Calculated properties

crystal, symmetry, method, remark, computed band gap including spin-orbit coupling [eV]
NbAu4Zn3, P4/mmm, r2SCAN, -, 0.00
Sr3Pt4Al4, Cmcm, r2SCAN, -, 0.00
Ni2TaGa, P6_3/mmc, r2SCAN, -, 0.00
Pu2Ti2O5S2, I4/mmm, r2SCAN, -, 0.00
C15 CaPt2, -, r2SCAN, -, 0.00
ScAuGe, P-6m2, HSE06, -, 0.00
hexagonal Bi2Ge2Te5, P-3m1, HSE06, -, 0.00
Hg2TlBr, Cmcm, HSE06, -, 0.00
LaZrPt, P4/nmm, r2SCAN, -, 0.00
HfVAl, Amm2, r2SCAN, -, 0.00
Y8Te4Se3S, R-3m, HSE06, -, 0.00
MgHf3Ni8, R3m, r2SCAN, -, 0.00
LaPtSb, P6_3/mmc, r²SCAN+rVV10, -, 0.00
Zr5TaSb2, I4/mcm, r2SCAN, -, 0.00
YbP5, P21/m, r2SCAN, -, 0.00
Sc4InSe6, Cmcm, HSE06, -, 0.00
La2NiPt3Sn4, P-4m2, r2SCAN, -, 0.00
Ce3HfO7, Cmcm, r²SCAN+U, -, 0.00
AgAu5Al, P4/mmm, r2SCAN, -, 0.00
HfTaNb6, Amm2, r2SCAN, -, 0.00
Ca2In3Sn4, C2/m, r2SCAN, -, 0.00
Y2NbIr4Si3, P-4m2, r2SCAN, -, 0.00
La2Au3Ga4Ge, P-4m2, r2SCAN, -, 0.00
SmAu2Al2, P4/nmm, r2SCAN, 4f levels left out, 0.00
Sr2IrPt3As4, P-4m2, r2SCAN, -, 0.00
CaSn2Sb2, Cmcm, r²SCAN+rVV10, -, 0.00
Sr2ZnSbO6, I4/m, r2SCAN, -, 0.00
Ca2AuZn2As3, P6_3/mmc, r2SCAN, -, 0.00
FeSbAs, P2_1/c, r2SCAN, -, 0.00
Sr2Pd4SnBi3, P-4m2, r²SCAN+rVV10, -, 0.00
LaIr4Ge6, I-42m, r2SCAN, -, 0.00
HfPd6Al, P4/mmm, r2SCAN, -, 0.00